Ag₄Br₂Cl₂F (C2/m) | r²SCAN+rVV10 | net magnetic moment μ 0.10 μB/atom
Sc-In-Ga compound Sc₆InGa₂ (Immm) | DFT (r2SCAN) | net magnetic moment μ 0.00 μB/atom
rubidium actinium uranium telluride Rb₂AcUTe₄ (P2/m) | r²SCAN+rVV10 | net magnetic moment μ 0.38 μB/atom
Y-Zn-Al compound Y₅Zn₂Al (I4/mcm) | DFT (r2SCAN) | net magnetic moment μ 0.11 μB/atom
Cu2OSe (Cmcm) | DFT (r2SCAN) | net magnetic moment μ 0.00 μB/atom
Ti-Rh-Sn compound Ti₅Rh₆Sn (Immm) | DFT (r2SCAN) | net magnetic moment μ 0.00 μB/atom
Sr-Mg-Co-Ga compound SrMg₂CoGa (P4/mmm) | DFT (r2SCAN) | net magnetic moment μ 0.00 μB/atom
Ni-Ir compound NiIr₄ (R3̄m) | DFT (r2SCAN) | net magnetic moment μ 0.17 μB/atom
Cr-Fe compound Cr₃Fe₄ (I4/mmm) | DFT (r2SCAN) | net magnetic moment μ 0.00 μB/atom
potassium yttrium plutonium selenide K₂YPuSe₄ (P2/m) | r²SCAN+rVV10 | net magnetic moment μ 0.62 μB/atom
KEuZnTe3 (Cmcm) | r²SCAN+rVV10 | net magnetic moment μ 0.00 μB/atom
Ca₃SiN (Pm3̄m) | DFT (r2SCAN) | net magnetic moment μ 0.12 μB/atom
bismuth vanadium selenide BiVSe₂ (C2) | DFT (r2SCAN) | net magnetic moment μ 0.00 μB/atom
CaGe₂NbO₇ (C2) | DFT (r2SCAN) | net magnetic moment μ 0.09 μB/atom
potassium manganese titanium oxide KMn₂Ti₂O₇ (Imm2) | r²SCAN+U | net magnetic moment μ 0.00 μB/atom
chromium protactinium fluoride CrPaF₆ (I4/mmm) | r²SCAN+U | net magnetic moment μ 0.62 μB/atom